Computed values

hexagonal Cu1 Ge1 Ho1 (P63mc)
functional: phonons alone in r²SCAN, at 300 K
electron mean free path λ at 300 K (r2SCAN): 20.3 nm

CoMn2O4 (I41/amd), temperature: 300, mass of: Co, mass: 24.3
functional: Boltzmann equation in r²SCAN+U, with Co's mass set to 24.3
remark: without scattering by spins
r2SCAN+U Boltzmann-transport lattice thermal conductivity κ_lat at 300 K, averaged over x, y and z, with the mass of one element artificially changed: 20.31 W/(m·K)
largest principal value of the r2SCAN+U BTE lattice thermal conductivity tensor at 300 K after mass substitution on one element: 23.28 W/(m·K)
lattice thermal conductivity along the least conductive direction at 300 K (BTE, r2SCAN+U, atomic mass of one element modified): 14.37 W/(m·K)
lattice thermal conductivity anisotropy ratio κ_max/κ_min at 300 K (BTE, r2SCAN+U, one element's mass changed): 1.62
average isotopically pure lattice thermal conductivity at 300 K (BTE, r2SCAN+U, atomic mass of one element modified): 20.32 W/(m·K)
r²SCAN+U phonon BTE thermal conductivity in the a direction at 300 K with a modified mass for one atomic species: 23.28 W/(m·K)